crystal, system, functional, remark, shortest bond length between an Cl atom of the adsorbate and an In atom of the surface [Å], shortest bond length between an Cl atom of the adsorbate and an Zn atom of the surface [Å], shortest bond length between an Si atom of the adsorbate and an O atom of the surface [Å], "shortest O-H···Cl hydrogen bond length, from surface H to acceptor Cl [Å]", largest-magnitude change in Si-Cl bond length on adsorption (signed) [Å], largest Δr(Si–Si) upon adsorption [Å]
Si2Cl6 on an a-InGaZnO4 surface with an OH density of 6.9 nm⁻², "coverage 0.86 per nm², intact", r²SCAN+rVV10, "one small patch, and a learned potential made the glass; the surface is metastable, as it has a lower form; at best metastable, as a reacted form is lower in r2SCAN+rVV10; a bond of the surface opens", 2.79, 2.56, 1.74, 2.30, 0.290, 0.074